Simulation summary

[MACE-MPA-0 (machine-learned potential)] Al2InAs3 (space group Cm): mean atomic volume = 25.3 Å3/atom
[LDA] MoTiNbN3 (space group Amm2), biaxial ε_∥ = -1.6%, (001) plane: mean atomic volume = 9.6 Å3/atom
[PBE] Mn3Pt8Ni12Si6 (space group Fm-3m): mean atomic volume = 13.5 Å3/atom
[PBEsol] RuAs (space group P63mc): mean atomic volume = 19.9 Å3/atom
[LDA] Sn3SSeTe (space group P3m1): mean atomic volume = 26.7 Å3/atom
[rigid-ion Morse (force field)] SnSiO4 (space group Cmmm), +0.8% biaxial strain in the (001) plane: mean atomic volume = 10.2 Å3/atom
[PBEsol] MoTiSr2O6 (space group I4/m), biaxial ε_∥ = +1%, (110) plane: mean atomic volume = 12.2 Å3/atom
[PBE] In3GaP4 (space group P-43m): mean atomic volume = 24.9 Å3/atom